Simulation summary

Crystal & Symmetry & System & Theory & Remark & Result \\
\hline
AsNiPZr$_2$ & P6$_3$/mmc, hexagonal & neutral Ni$_{\mathrm{As}}$, supercell of 30 atoms & PBEsol+DMFT & - & maximum long-time d-shell magnetic moment in the paramagnetic phase 0.098 μ_B; largest instantaneous d-shell moment m$_{inst}$ 1.039 μ_B \\
MgV2Cl6 & C2/m & sheet, 2 layers & PBEsol+DMFT & not the ground state & maximum long-time d-shell magnetic moment in the paramagnetic phase 2.970 μ_B; largest instantaneous d-shell moment m$_{inst}$ 3.046 μ_B \\
CCr$_2$Ga MAX phase & - & Pb$_{\mathrm{Ga}}$, 1-in-8 replacement & PBEsol+DMFT & - & maximum long-time d-shell magnetic moment in the paramagnetic phase 0.614 μ_B; largest instantaneous d-shell moment m$_{inst}$ 2.061 μ_B \\
BaFRhSb & P4/nmm, tetragonal & - & PBEsol+DMFT & - & maximum long-time d-shell magnetic moment in the paramagnetic phase 0.093 μ_B; largest instantaneous d-shell moment m$_{inst}$ 1.105 μ_B; quasiparticle mass renormalization 1.096 \\